Computed values

[r2SCAN meta-GGA] TaVRh2 intermetallic (P4/mmm, #123): magnetization M = 0.00 μB/atom
[r2SCAN meta-GGA] Mg5Ga12Al2 intermetallic (C2/m, #12): 4s orbital population per Ga atom (occupied states) = 1.2, DOS-weighted average of E − E_F over occupied Ga 4s states = -6.26 eV, 4p orbital population per Ga atom (occupied states) = 2.4, DOS-weighted average of E − E_F over occupied Ga 4p states = -3.77 eV, 3p orbital population per Al atom (occupied states) = 1.9, DOS-weighted average of E − E_F over occupied Al 3p states = -4.51 eV
[r²SCAN+U] CoTiF6 (R-3): max. atomic-sphere spin moment m_s = 2.66 Bohr magnetons
[HSE06 hybrid DFT] Cs3Ca2SnCl9 (P-3m1): calculated electronic band gap = 4.67 eV
[r²SCAN+rVV10] BaBS3 (P1, #1): band-gap shift per unit pressure = -345 meV/GPa, calculated slope of E_g versus the natural logarithm of volume = 4.67 eV, calculated rate of change of the minimum vertical gap with the natural logarithm of volume = 3.47 eV, modulus of hydrostatic compression = 13.5 GPa
[r2SCAN meta-GGA] FeCo6Al5 intermetallic (Cmmm, #65): mean Bader basin volume V_Bader of Fe = 10.7 Å3, mean Bader basin volume V_Bader of Co = 16.7 Å3, mean Bader basin volume V_Bader of Al = 5.1 Å3
[r2SCAN meta-GGA] ordered LiGe0.5Si0.5S2 (Pmn2_1, #31): average Li Bader charge = 0.89 e, average Ge Bader charge = 0.92 e, average Si Bader charge = 2.68 e, average S Bader charge = -1.35 e
[r2SCAN meta-GGA] MgZr2Sn intermetallic (P4/mmm, #123): real part of the dielectric constant at a wavelength of 633 nm = 2.2, imaginary dielectric function ε_2(633 nm) = 15
[r2SCAN meta-GGA] ordered TiGe0.125Si0.875 (P-1, #2): distance between nearest silicon atoms = 2.39 angstrom, NN Ge–Si separation = 2.46 angstrom, NN Ti–Si separation = 2.54 angstrom
[r2SCAN meta-GGA] SrPtIn2 (Cmcm): N(E_F) = 0.41 per eV per atom
[r2SCAN meta-GGA] LaCoSn3 (I4mm): average La Bader charge = 1.46 e, average Co Bader charge = -0.59 e, average Sn Bader charge = -0.29 e
[r2SCAN meta-GGA] Cu4Au2Ga intermetallic (Cmmm, #65): mean Bader basin volume V_Bader of Cu = 11.9 Å3, mean Bader basin volume V_Bader of Au = 20.1 Å3, mean Bader basin volume V_Bader of Ga = 12.1 Å3
[r2SCAN meta-GGA] lanthanum gallium vanadium oxide (LaGaV2O8) (P-3m1, #164): Pugh's ratio B/G = 3.31, longitudinal speed of sound = 6.09 km/s, transverse wave speed c_T = 2.83 km/s, Debye sound velocity v_D = 3.18 km/s, Debye temp. = 392 K, minimum lattice thermal conductivity = 1.1 W m-1 K-1
[r2SCAN meta-GGA] Y5Al3 intermetallic (P6_3/mcm, #193): volume per atom = 27.7 Å³/atom
[r2SCAN meta-GGA] SrCa(OH)2Cl2 (P3m1): NN O–H separation = 0.97 angstrom, NN Ca–O separation = 2.39 angstrom, NN Sr–O separation = 2.43 angstrom, NN H–Cl separation = 2.74 angstrom
[r2SCAN meta-GGA] bismuth rhodium sulfide (Bi2RhS4) (C2/m, #12): N(E_F) with SOC = 0.33 per eV per atom
[r²SCAN+U] potassium neptunium oxide (KNpO3) (Pnma, #62): distance to the convex hull = 25 meV atom⁻¹, mass density = 6.76 g/cc
[r2SCAN meta-GGA] CaSc2Ru (P4/mmm): average Sc Bader charge = 0.89 e, average Ru Bader charge = -2.46 e
[r2SCAN meta-GGA] LiEuPS4 (I4_1/acd, #142): NN P–S separation = 2.05 angstrom, NN Li–S separation = 2.41 angstrom, NN Eu–S separation = 3.04 angstrom
[r2SCAN meta-GGA] TbAgSn intermetallic (P6_3mc, #186): mean ε2 over 800–2500 nm (interband only, no Drude term) = 12
[r²SCAN+rVV10] rubidium barium niobium selenide (RbBaNbSe4) (P2_1/m, #11): formation enthalpy = -1.52 eV atom⁻¹
[r2SCAN meta-GGA] ZrCo4Pd (F-43m): unscreened plasma frequency = 3.41 eV, Fermi velocity v_F (rms) = 2.31 ×10⁵ m/s, ρλ = 13.0 ×10⁻¹⁶ Ω m², transport spin polarization P_t = 45 %
[r2SCAN meta-GGA] Sc2Mn5B4 (Fmmm): fractional change in magnetic moment per fractional change in volume = 1.43, modulus of hydrostatic compression = 159 GPa
[r²SCAN+rVV10] AgAl2Te3I (Cm): distance to the convex hull = 22 meV atom⁻¹, crystal binding energy relative to isolated atoms = 3.29 eV atom⁻¹, mass density = 4.86 g/cc, formation energy per atom including spin-orbit coupling = -0.471 eV atom⁻¹
[HSE06 hybrid DFT] Ba2DyTaO6 (Fm-3m) (remark: 4f levels left out): calculated direct band gap = 4.97 eV, calculated energy gap including spin-orbit interaction = 4.86 eV, calculated minimum vertical band gap in the presence of SOC = 4.86 eV
[r2SCAN meta-GGA] NaBi3O4At2 (Amm2): energy spacing of the two uppermost valence bands = 0.07 eV
[r2SCAN meta-GGA] Ba2AuZn3Ga4 intermetallic (P-4m2, #115): 5p orbital population per Ba atom (occupied states) = 6.0, DOS-weighted average of E − E_F over occupied Ba 5p states = -13.36 eV, 5d orbital population per Au atom (occupied states) = 9.6, DOS-weighted average of E − E_F over occupied Au 5d states = -4.82 eV, 3d orbital population per Zn atom (occupied states) = 10, DOS-weighted average of E − E_F over occupied Zn 3d states = -7.33 eV
[r2SCAN meta-GGA] Rb2KWO3F3 (Fmm2, #42): effective mass of electrons = 5.60 m0
[r²SCAN+rVV10] sodium bismuth indium sulfide (NaBiIn4S8) (R3m, #160): electron effective mass in the ab plane = 0.19 m0, electron m* (∥ c) = 0.15 m0
[r2SCAN meta-GGA] SrAl2As2O7 (R32): 2p orbital population per O atom (occupied states) = 5.1, occupied O 2p band centre relative to the VBM = -2.81 eV
[HSE06 hybrid DFT] yttrium mercury sulfide (Y2HgS4) (Fd-3m, #227): calculated direct band gap = 1.25 eV, calculated energy gap including spin-orbit interaction = 1.22 eV, calculated minimum vertical band gap in the presence of SOC = 1.22 eV
[r²SCAN+rVV10 shifted to the HSE06 gap] rubidium copper mercury chloride (Rb2CuHgCl6) (I4/mmm, #139): calculated absorption onset relative to the band gap = 0.05 eV, absorption threshold for vertical transitions at α = 10 μm⁻¹ = 2.28 eV, absorption coefficient at 589 nm from direct transitions = 0.00 per μm, ideal solar cell efficiency for a 0.5 μm thick absorber with direct absorption only = 18.1 %